First-principles data

CrSb2 (space group Pnnm, no. 58) by r2SCAN meta-GGA => size of the spin moment per chromium atom with spin-orbit interaction included 3.10 μ_B
CsCd4P3 (space group P4/mmm) by r²SCAN+rVV10 => energy above the hull (EAH) 4 meV atom⁻¹, cohesive energy of the solid 2.38 eV/atom, volumetric mass density 5.47 g cm⁻³
ScGaGe2 (space group I4/mmm) by r2SCAN meta-GGA => Ge–Ge nearest-neighbor distance 2.85 Å, shortest Sc–Ga distance 2.85 Å
Mg3VO4 (space group P2/c) by r²SCAN+U shifted to the HSE06 gap => refractive index in the long-wavelength limit 1.84, ε_inf 3.38, refractive index at 589 nm 1.87, Δn(λ → ∞) 0.046, Δn(589 nm) 0.057, Abbe number Vd 42
Fe2BP3O12 (space group P63/m) by r²SCAN+U shifted to the HSE06 gap => photon energy at which the direct absorption coefficient reaches 1 μm⁻¹ 4.15 eV, calculated absorption edge offset above Eg 0.04 eV, photon energy at which the direct absorption coefficient reaches 10 μm⁻¹ 4.21 eV, α_dir(589 nm) 0.00 per μm, ideal solar cell efficiency for a 0.5 μm thick absorber with direct absorption only 0.0 %
SrPuB2O6 (space group R-3, no. 148) by r2SCAN meta-GGA => Pu local moment 3.60 μ_B
Cu2Pt8Pd (space group C2/m, no. 12) by r2SCAN meta-GGA => Fermi-level DOS including spin-orbit effects 1.07 per eV per atom
Pt3Ni4 (space group Immm, no. 71) by r2SCAN meta-GGA => 400–700 nm absorption cross section per volume of a sphere in water in the small-particle limit 13 μm²/μm³, 700–1350 nm absorption cross section per volume of a sphere in water in the small-particle limit 3.1 μm²/μm³
reidite (ZrSiO4) (space group I4_1/a, no. 88) by r2SCAN meta-GGA => density of states effective mass for electrons 19 mₑ, NC (300 K) 2e+21 cm⁻³, energy separation to the next conduction band 0.00 eV, effective mass (holes) 2.2 mₑ, density-of-states mass md* for holes 5.6 mₑ, hole effective density of states (Nv) at 300 K 3.3e+20 cm⁻³
Ag3Mg2Y3 (space group Immm, no. 71) by r2SCAN meta-GGA => real relative permittivity (n² − k²) at 633 nm -8.1, imaginary part of the relative permittivity at 633 nm 14
UK2CsF6 (space group R3, no. 146) by r²SCAN+U => 5f orbital population per U atom (occupied states) 3.2, uranium 5f band centre (filled states only, valence band top at zero) -0.07 eV, 2p orbital population per F atom (occupied states) 5.6, fluorine 2p band centre (filled states only, valence band top at zero) -6.31 eV
CrFeSr2O6 (space group P1, no. 1) by r²SCAN+U => density of states effective mass for electrons 6.1 mₑ, NC (300 K) 3.8e+20 cm⁻³, energy separation to the next conduction band of the same spin 0.06 eV, effective mass (holes) 5.4 mₑ, density-of-states mass md* for holes 5.6 mₑ, hole effective density of states (Nv) at 300 K 3.3e+20 cm⁻³
Mn2AgCl6 (space group P-31m, no. 162) by r²SCAN+U => maximum ρλ over the transport axes 54.8 ×10⁻¹⁶ Ω m², current spin polarisation P 100 %
Ga2Pd5Zr (space group I4/mmm, no. 139) by r2SCAN meta-GGA => interband part of Im ε(ω) at a photon energy of 0.5 eV 22, interband part of Im ε(ω) at a photon energy of 0.75 eV 27, interband part of Im ε(ω) at a photon energy of 1 eV 31, interband part of Im ε(ω) at a photon energy of 1.25 eV 27, interband part of Im ε(ω) at a photon energy of 1.5 eV 20, interband part of Im ε(ω) at a photon energy of 2 eV 24
AuRhCa2 (space group P4/mmm, no. 123) by r2SCAN meta-GGA => EFG tensor eigenvalue Vzz for Ca -1.24 ×10²¹ V/m², asymmetry parameter η of the Ca EFG tensor 0.30, modulus of the calcium nuclear quadrupole coupling e²Qq/h 1.22 MHz, highest nuclear quadrupole resonance frequency of calcium 0.260 MHz, EFG tensor eigenvalue Vzz for Rh -3.33 ×10²¹ V/m², asymmetry parameter η of the Rh EFG tensor 0.00
BiTaO4 (space group Pnc2) by r²SCAN shifted to the HSE06 gap+SOC => refractive index in the long-wavelength limit 2.31, ε_inf 5.34, refractive index at 589 nm 2.40, Δn(λ → ∞) 0.225, Δn(589 nm) 0.264, Abbe number Vd 20
Pd4Sr2GeSb3 (space group P-4m2, no. 115) by r2SCAN meta-GGA => intraband plasma frequency 4.48 eV, Fermi-surface rms average of vF 5.83 ×10⁵ m/s, interconnect figure of merit ρλ 15.1 ×10⁻¹⁶ Ω m², minimum plasma energy ħω_p 3.24 eV, ħω_p (max) 4.98 eV, ρ × λ (best axis) 12.5 ×10⁻¹⁶ Ω m²
CuS2O5 (space group C2/c) by r²SCAN+rVV10 => critical temperature for antiferromagnetic order 31 K, mean-field transition temperature TMF 178 K, asymptotic Curie temperature -191 K, spin-wave bandwidth 89 meV, maximum magnon propagation speed 54 km/s, velocity of the slowest spin waves 6.1 km/s
FeBaK2O4 (space group I-4, no. 82) by r²SCAN+U => 2p orbital population per O atom (occupied states) 5.2, oxygen 2p band centre (filled states only, valence band top at zero) -1.53 eV
TcP2O7 (space group P2_1, no. 4) by r2SCAN meta-GGA => shortest P–O distance 1.51 Å, shortest Tc–O distance 1.98 Å
Hf(O2)(SO4) (space group Pnma) by r2SCAN meta-GGA => E_form -2.0 eV/atom
Pt5LaGe2 (space group Immm, no. 71) by r2SCAN meta-GGA => avg. Bader vol. (La) 20.3 Å3, avg. Bader vol. (Pt) 19.3 Å3, avg. Bader vol. (Ge) 12.6 Å3
Y2ScAuN (space group P4/mmm) by r2SCAN meta-GGA => 2p orbital population per N atom (occupied states) 4.2, occupied N 2p band center relative to the Fermi level -4.17 eV
rutile PdO2 by r2SCAN meta-GGA => free-carrier plasma energy without interband screening 3.10 eV, lowest principal unscreened plasma frequency 2.99 eV, lowest volume plasmon energy Ep 8.84 eV, opaque-surface solar absorptance α_sol 63 %, luminous transmittance of a 10 nm thick film 49 %, width of the hyperbolic frequency range 0.00 eV